Calculated properties

Within r²SCAN+rVV10, the etch step F2(g) → F (on a further Si and a further Si) + F (on a further Si), with the surface's Si-Si parted (the first reaction of F2 near the Sn-Si back bond of (*Si)SnF3; once the site has reacted with 2 F2; Sn in place of the reacting Si atom) on (100) silicon with a 2×1 dimer reconstruction and every dimer atom singly F-terminated (1.18 nm² cell) is found to have a zero-point energy term in the adsorption energy of the pre-reaction complex of 0.02 eV and a change in zero-point energy from the separated reactants to the product of 0.06 eV.